pristine Ru(0001), Ru atom (bonded to 7 C, and to 2 Ru of the surface) of intact adsorbed tricarbonyl(1,3-cyclohexadiene)ruthenium, coverage 0.99 per nm²; RPBE ΔSCF on r²SCAN+rVV10 geometries (remark: not checked against measurements; at best metastable, as a reacted form is lower; less sure for a transition metal in a compound); core-level Ru 3d5/2 binding-energy shift (relative to Ru bonded to 7 C in gaseous Ru(chd)(CO)3, after adding the adsorbate-free surface's work function) -1.78 eV
amorphous indium zinc oxide with an atomic In:Zn ratio of 1:3, O atom (bonded to 1 In and 3 Zn at 1.89 to 2.14 Å), defect-free, quenched sample 1; DFT-r2SCAN (remark: such values missed their lab check; a learned potential made the glass); electric quadrupole coupling constant C_Q of the O-17 nucleus 1.92 MHz; EFG tensor asymmetry 0.46
α-cristobalite SiO2(101) with OSiMe3 and OH coverages of 2.4 and 2.4 nm⁻², C atom (bonded to 3 H and Ga; one of 3 alike) of intact adsorbed GaMe3, coverage 0.61 per nm²; PBEsol ΔSCF on r²SCAN+rVV10 geometries (remark: its lab check passed, but had no case like this; one of several forms of this termination); EB(C 1s) (adsorbate-free surface E_vac = 0, calibrated to one experimental line) 288.14 eV
amorphous In-Ga-Zn oxide (In:Ga:Zn = 2:1:1), In atom (bonded to 6 O at 2.09 to 2.53 Å), defect-free, quenched sample 2; DFT-r2SCAN (remark: such values missed their lab check, which had only other elements; a learned potential made the glass); C_Q(¹¹⁵In) -225 MHz; EFG tensor asymmetry 0.43
fcc Cu(111)/Si/fcc Cu(111) junction with 12 Si atoms per nm², listed from the bottom up, close-packed rows parallel, the two leads twinned; DFT-r2SCAN (remark: an idealized interface; a lower structure may exist); areal Bader charge density of the Si 1.0 e/nm²
3C-SiC (F-43m) with N on 1.56% of the C sites (7.6×10²⁰ cm⁻³), periodic array of neutral dopants, at the undoped r2SCAN lattice, no spin-orbit coupling; LAK on r²SCAN geometries (remark: not checked against measurements); energy shift of the top of the valence band on doping, with the cores of the host atoms lined up -0.028 eV; spectral weight PKm(k) of the valence band edge state 97 %; percentage contribution of nitrogen to the valence band maximum (VBM) 0.3 %; shift of the conduction band minimum on doping, referenced to the host atomic cores -0.059 eV; conduction-band-edge spectral weight after doping 99 %; N contribution to the conduction band minimum 0.8 %
NbReSi (space group P-62m, #189), r2SCAN structure; r²SCAN+SOC; ρ₀λ product along a (constant mean free path approximation) 27.9 ×10⁻¹⁶ Ω m²; ρλ along the c axis at constant λ 11.4 ×10⁻¹⁶ Ω m²; resistivity-mean free path product ρλ in the constant-λ approximation (from the orientationally averaged conductivity) 18.8 ×10⁻¹⁶ Ω m²
an extra Cu atom in amorphous TiO2, charge +2, Fermi level at mid-gap, mean over cells' lowest sites; r²SCAN+rVV10 on r²SCAN geometries (remark: not checked against measurements; a learned potential made the glass); solution energy relative to bulk Cu -0.92 eV; incorporation energy relative to an isolated Cu atom -5.06 eV
SiO2 on the polar planes of SiC (4H polytype), Si atom (bonded to 4 O at 1.53 to 1.69 Å; 1.5 Å from the defect's centre; 3.7 Å into the amorphous SiO2 from the interface at the Si face (0001) of 4H-SiC) at an O dangling bond (backed by one Si) (charge -1; 3.4 Å into the amorphous SiO2 from the interface at the Si face (0001) of 4H-SiC) in a stack; r²SCAN ΔSCF on HSE06 geometries (remark: atoms' shifts narrowly missed their lab check; one small model of the interface; the frozen core made Si's shifts 12% too large in test molecules); Si 2p BE shift vs. the same atom without the defect -2.40 eV
the first intermediate in the aqueous cleavage of the Si-O bond of Si(OH)3-OB(OH)2 (a cluster model of borosilicate glass) by water, 3 further explicit waters, in pure water, associative path; at this point: adduct; ωB97M-V/SMD//B3LYP-D4; WBI(Si–O_leaving) 0.58; intrinsic atomic orbital partial charge on the central silicon atom 1.90 e; IAO partial charge of the leaving oxygen atom -0.89 e
a vacancy of Se in free-standing monolayer SnSe (puckered); rev-vdW-DF2 (remark: one charge is never the lowest in HSE06 (negative U); such values missed their lab check); (0/−) thermodynamic transition level above the valence band edge 0.96 eV; (0/−) thermodynamic transition level below the conduction band edge 0.05 eV; (0/-1) transition level referenced to vacuum -3.57 eV
wurtzite AlN (space group P63mc), Ge on N's site, net spin 0 μB at charge +5 and 1 μB at charge +4; DFT-r2SCAN (remark: one charge is never the lowest (negative U); an unsure charge correction; one vibration describes it poorly; such values missed their lab check); SHR in charge state +5, from the geometry of charge state +4 53; ħΩ (charge +5, +5/+4 configuration coordinate) 29 meV; SHR in charge state +4, from the geometry of charge state +5 69; ħΩ (charge +4, +5/+4 configuration coordinate) 19 meV
zincblende AsGa, iridium interstitial, net spin 2 μB at charge +1 and 1 μB at charge 0, in a metastable form at charge +1; HISS (remark: the spin is unsure); offset ΔQ of the potential energy curve minima for charge states +1 and 0 5.49 amu^½ Å; largest single-atom relaxation between charge states +1 and 0 0.33 Å
In-substituted wurtzite GaN (8.33% cation-site substitution), (0001) film at -3% biaxial strain, one quasi-random Ga44In4N48 cell, single domain; DFT (LDA) (remark: the same calculation in r2SCAN+rVV10 missed its lab check); effective piezoelectric coefficient d33,f of a clamped film along the film normal 1.22 pm/V
MnP-type IrSi (space group Pnma); r²SCAN+SOC (remark: not checked against measurements; the lattice has imaginary phonons at 295 K in one or more functionals); G/A (ballistic) across (111) 0.563 ×10¹⁵ S/m²; average Sharvin conductance per unit area over all plane orientations 0.432 ×10¹⁵ S/m²
Br-substituted a-HfO2, 5.0 of the initial 6.7 OH per nm² exchanged for Br, 1.20 nm² cell; r²SCAN+rVV10 (remark: a rebuilt layer, which a real surface needn't reach; one patch of a glass that a learned potential made); mean Bader charge of added Br bonded to 2 Hf -0.65 e; mean Br-Hf bond length for added Br bonded to 2 Hf 2.824 Å
Si(100)-(2×1), with one NH2 and one H on each dimer, and every NH2 on the same side of the row, band of the Si-N stretch of NH2 bonded to Hf and Si (one mode per cell) at the reacting site after the step N-H* + HfCl4 → N-HfCl3* + HCl, 1.2 nm² cell; r²SCAN+rVV10 (remark: the product may have lower forms); harmonic vibrational frequency 660 1/cm; harmonic freq. (deuterated, H → D) 635 1/cm
Al2Y (space group Fd-3m); LAK (remark: not checked against measurements); G/A (ballistic) across (001) 0.406 ×10¹⁵ S/m²; G/A (ballistic) across (110) 0.414 ×10¹⁵ S/m²; G/A (ballistic) across (111) 0.410 ×10¹⁵ S/m²; average Sharvin conductance per unit area over all plane orientations 0.415 ×10¹⁵ S/m²
AsIn (space group F-43m, #216), Y substituting for In at the (111) coherent twin boundary, a rotation twin, charge 0; PBEsol on r²SCAN geometries (remark: not checked against measurements); ΔE_seg (site adjacent to the fault plane, nearest position, negative = segregation favored) -0.065 eV
transition state for the gas-phase ligand-exchange reaction Pt(CH2CHCH2)2 + SiH2Cl2 → Pt(CH2CHCH2)Cl + SiH2ClCH2CHCH2, singlet path, step 2 of 2; ωB97X-D3(BJ); imaginary-mode wavenumber (magnitude) 137 1/cm; length of the additional Pt-Si bond between the two reactants 2.35 Å; Pt-Si MBO (additional reactant–reactant bond) 0.63; net Hirshfeld charge on the first reactant moiety 0.40 e
Ga dangling bond (backed by three N) with added OH near the interface of Al2SiO5 on GaN(0001), 0.8 Å into the GaN from interface 1, the Ga face, (0001), of GaN against Al2SiO5; HISS (remark: one site in one model; shallow levels aren't counted; a lower structure may be missing; the passivant also bonds to other atoms); lowest-energy charge state over the entire GaN bandgap 0.00 e
dissociation of adsorbed SiH2SiH2 into 2 adsorbed SiH2 on the Si-terminated TaSi2(10-12) surface; RPBE//rev-vdW-DF2 (remark: an adsorbate has partly split); transition-state energy relative to the adsorbed reactant 0.31 eV
beta-N4Si3, yttrium at the silicon position, charge +1, spin 1, about Cs symmetry; r²SCAN on HSE06 geometries (remark: such values missed their lab check; not corrected for spin contamination); spin-spin dipolar zero-field splitting parameter D 34271 MHz; spin-spin ZFS parameter abs(ESS) 192 MHz
breaking of the Ge-O bond in a cluster model of SiGe oxide, Ge(OH)3-OSiH3, on reaction with HBr in the aqueous phase, 3 further explicit waters, etchant at 1 mol/L, its parts already together, associative path; PBE0-D3(BJ)/SMD//B3LYP-D4 (remark: this method missed its lab check; the change with temperature is unreliable); log₁₀(k_TST/s⁻¹) per bond (80 °C, [preassociated etchant] = 1 M) 4.3
TiN(100) (clean surface), surface Ti atom (bonded to 5 N and H; 0.1 Å below the adsorbate-free surface's top heavy atom) beside intact adsorbed Ta(NMe2)5, coverage 0.86 per nm²; r²SCAN ΔSCF on r²SCAN+rVV10 geometries (remark: its lab check passed, but had no case like this; its calibration, in a metal, may not carry over); Fermi-referenced Ti 2p3/2 XPS binding energy calibrated to a single measured peak 454.74 eV
a-InGaZnO (In:Ga:Zn = 1:3:2), O atom (bonded to 1 Ga and 2 Zn; 3.27 Å from the defect) at interstitial H (charge -1; as H on metal; nearest metals Zn at 1.6 Å, In at 2.1 Å, Ga at 2.4 Å, Ga at 3.1 Å and Ga at 3.2 Å); LAK on r²SCAN geometries (remark: such values missed their lab check; a learned potential made the glass; usually not the lowest form at this charge; includes a lasting rearrangement of the glass); electric quadrupole coupling constant C_Q of the O-17 nucleus 4.10 MHz
a-InGaZnO (In:Ga:Zn = 1:4:1), Ga atom (bonded to 4 O at 1.80 to 1.90 Å), defect-free, quenched sample 1; r²SCAN with semicore states (remark: such values missed their lab check; a learned potential made the glass); ⁷¹Ga quadrupole coupling constant (C_Q) 24.7 MHz
formation of SiHN(C(CH3)(NCH3))(CH3)* and H* from SiH2N(C(CH3)(NCH3))(CH3)* on the Si-terminated (011) facet of RhSi in the MnP structure (indexed with b < a < c); r²SCAN+rVV10//rev-vdW-DF2 (remark: the same calculation in rev-vdW-DF2 missed its lab check); transition-state energy relative to the adsorbed reactant 0.35 eV
amorphous In-Ga-Zn oxide (In:Ga:Zn = 4:1:1), In atom (bonded to 4 O; to 6 O without the defect; 3.20 Å from the defect) at an O vacancy holding two H (charge +2; as one H on metal and a hydroxyl; the missing O was bonded to 4 In; nearest metals In at 2.1 Å, In at 2.2 Å, In at 2.3 Å, In at 2.7 Å and In at 3.6 Å); LAK on r²SCAN geometries (remark: such values missed their lab check, which had only other elements; a learned potential made the glass; includes a lasting rearrangement of the glass); C_Q(¹¹⁵In) -322 MHz
LuNi2 Laves phase (space group Fd-3m, #227), r2SCAN structure; DFT-PBEsol; product of bulk resistivity and electron mean free path, ρ₀λ, for constant mean free path 15.7 ×10⁻¹⁶ Ω m²
RhZn13 (space group C2/m), r2SCAN structure, axes c < b < a; r²SCAN + Boltzmann transport with a constant relaxation time (remark: this method missed its lab check on Hall coefficients for a constant mean free path; a component's sign depends on the scattering that is assumed); ordinary ⟨RH⟩ (295 K, B → 0, orientation average) 1.68 ×10⁻¹⁰ m³/C
O_i defect in amorphous In-Ga-Zn oxide, cation ratio In:Ga:Zn = 2:1:3, at a site where it rests at charge 0 as a peroxide ion, with O bonded to In at 2.15 Å, In at 2.27 Å, and O bonded to Zn at 1.93 Å, Zn at 2.07 Å; DFT-r2SCAN (remark: a learned potential made the glass; not checked against measurements, and a related check on crystals missed; one site in one model); (0/2−) thermodynamic transition level above the valence band edge 0.45 eV